Simulation summary

AlTi5HfC3 (space group R3m, No. 160) was studied in rev-vdW-DF2, where its density of states within about 0.4 eV of the Fermi level equals 0.513 states/eV per atom. PdPtSe4 (space group C2/m, No. 12) was studied in r²SCAN+D3(BJ), where its volume equals 22.3 Å³/atom. Within r²SCAN+rVV10, Al_Pd in PdSe2 (palladium diselenide) (space group Pa-3, No. 205) (1 in 8) is found to have a density of states within about 0.4 eV of the Fermi level of 0.553 states/eV per atom. the In2PSb (110) surface (space group I-42d, No. 122) (4.4 Å film) was studied in HSE06, where its computed smallest direct gap equals 2.258 eV.